First-principles data

adsorbate-free W(110) against non-crystalline Si₃N₄ with 4.3 NH₂ and 4.3 NH per square nanometre, initial uptake of HfCl4 after the inhibitor benzenethiol (100 Pa; a full layer wherever it stays), precursor gas at 10 Pa by transition-state theory on rev-vdW-DF2//r²SCAN+rVV10 (no better than guessing on published processes) (remark: this method missed its lab check on sticking probabilities; first steps on ideal surfaces, not a film's selectivity; one patch of a glass that a learned potential made; the limits are for a further step that takes 1 s or no time; the slab has a lower form; this approach missed its lab check on selectivity; uptake on Si3N4 may be too high; uptake on W(110) may be too high) -> lower limit of log10 of the uptake rate on W(110) over that on Si3N4 (150 °C) -6.9, lower limit of log10 of the uptake rate on W(110) over that on Si3N4 (250 °C) -9.0, lower limit of log10 of the uptake rate on W(110) over that on Si3N4 (350 °C) -10.4, upper limit of log10 of the uptake rate on W(110) over that on Si3N4 (150 °C) 0.0, upper limit of log10 of the uptake rate on W(110) over that on Si3N4 (250 °C) 0.0, upper limit of log10 of the uptake rate on W(110) over that on Si3N4 (350 °C) 0.0